Calculated properties

| Formula | Space group | Case | Theory | Average net Bader charge of 4 tellurium atoms at a distance of 3.1 Å from the defect centre [e] | Average net Bader charge of 11 cadmium atoms at a distance of 4.7 Å from the defect centre [e] | Average net Bader charge of 4 tellurium atoms at a distance of 5.4 Å from the defect centre [e] |
|---|---|---|---|---|---|---|
| zincblende cadmium telluride | F-43m | lead dopant on a cadmium site (PbCd), charge 0 | r2SCAN | -0.63 | 0.59 | -0.60 |